DFT results

The reaction SiH2(g) → SiH2* (addition to dangling bonds; the Si atom bridges the two sites) at the two atoms of one dimer (bare Si and bare Si) on Si(001)-(2×1) with all other surface sites capped by Cl (A = 2.36 nm² per surface cell) was studied in r2SCAN+rVV10 (remark: not checked against measurements; a structure isn't fully relaxed), where its product energy referenced to the separated reactants equals -3.95 eV.

the reaction Al(CH3)Cl2* → AlCl2* + CH3* on Mo(111) was studied in r2SCAN+rVV10//rev-vdW-DF2 (remark: this method puts whole depositions too far uphill), where its energy of reaction with all species adsorbed separately equals 0.12 eV.

CH₃C(C)CH₂* → CH₃C(C)CH* + H* on the Al-terminated Al₃Ti(110) surface was studied in rev-vdW-DF2 (remark: not checked against measurements), where its energy of reaction with all species adsorbed separately equals 0.11 eV.

Within r2SCAN+rVV10//rev-vdW-DF2, the reaction Ir(C2H4)2(Cp)* + H* → Ir(C2H4)2* + CpH* on Ir(211) (remark: this method puts whole depositions too far uphill) is found to have an energy of reaction with all species adsorbed separately of -1.81 eV.

The reaction Si-H + HF → Si-F + H2 of one molecule with one Si-H bond in amorphous Si₄₀C₄₄H₆₀ (SiC:H, [H] = 42 at.%) (cleavage of one 1.49 Å bond chosen for a low-lying transition state, the Si under attack having one H neighbor at 1.49 Å and three C at 1.85, 1.93 and 1.97 Å, the leaving H bonded to 1 Si) was studied in r2SCAN+rVV10 (remark: this method missed its lab check on reaction energies; the glass is a bond-switching model), where its net reaction energy (zero at infinitely separated molecule and glass, byproduct evolved as free gas, exothermic negative) equals -1.43 eV.

Within r2SCAN+rVV10, the reaction Ru(cymene)(chd) → RuC16H20* + H* + H* (in which further bonds part too; Ru(cymene)(chd) = (1,3-cyclohexadiene)(p-cymene)ruthenium) on bare W(110) (1.13 nm² cell) (remark: not checked against measurements; other bonds change too) is found to have an energy change from isolated reactants to adsorbed products, surface annealed of -7.26 eV.

Within rev-vdW-DF2, the reaction Rh(acac)(CO)2* → Rh(acac)(CO)* + CO* on Si-terminated MnP-type RhSi(011) (axes b < a < c) (acac: acetylacetonate) (remark: this method puts whole depositions too far uphill) is found to have an energy of reaction with all species adsorbed separately of -0.27 eV.

Within rev-vdW-DF2//r2SCAN+rVV10, the reaction Al(CH3)3(g) → Al(CH3)2* + CH3* (dissociative adsorption; Al(CH3)2 goes to the Ga rest atom and CH3 to the Ga adatom) at an adatom and the nearest rest atom (bare Ga and bare Ga) on clean Ga-adatom GaN(0001)-(2×2) surface (A = 1.05 nm² per surface cell) (remark: not checked against measurements) is found to have a product energy referenced to the separated reactants of -1.73 eV.

Within HSE06-D3(BJ)//r2SCAN+rVV10, the reaction N-H* + Hf(MeCp)2Me(OMe) → N-Hf(MeCp)2Me* + MeOH (with that N pulled off the surface, so that the unit has no bond to the surface; Hf(MeCp)2Me(OMe) = methoxo(methyl)bis(methylcyclopentadienyl)hafnium) on AlN(0001) with θ(NH₂) = 0.75 and θ(NH₃) = 0.25 per top-layer Al atom (A = 1.00 nm² per cell) (remark: not checked against measurements; a product has no bond to the surface, and might desorb; the polar slab has an unscreened field) is found to have an energy of the adsorbed products relative to the separated reactants of 1.17 eV, a ΔE_r for non-interacting reactants going to non-interacting products of 1.64 eV and a product desorption energy of 0.47 eV.

The reaction Si-O + H2O → Si-OH + H-O of one molecule with one Si-O bond in La₂Si₂O₇ with an amorphous structure (for cleavage of one typical Si–O bond of length 1.64 Å, Si center bound to 4 O, departing O bound to 1 Si and 2 La, angles at O of 95° and 118° to the bond) was studied in r2SCAN+rVV10 (remark: this method missed its lab check on reaction energies; a learned potential made the glass; other bonds change too; the search is unsure in glasses with a metal), where its E(product) − E(empty glass) − E(free molecule) equals 0.01 eV.

Within rev-vdW-DF2, the reaction CH3CO* → CH3* + CO* on Ru(10-11) (remark: not checked against measurements) is found to have an energy of reaction with all species adsorbed separately of -0.52 eV.

Within rev-vdW-DF2 on r2SCAN+rVV10 geometries, the reaction Si-O + H2O → Si-OH + H-O of one molecule with one Si-O bond in amorphous ZrSiO4 (mean over 3 typical bonds) (remark: the same calculation in r2SCAN+rVV10 missed its lab check on reaction energies; a learned potential made the glass; the search is unsure in glasses with a metal; at some sites the attacked bond doesn't fully break) is found to have an E(product) − E(empty glass) − E(free molecule) of 0.27 eV.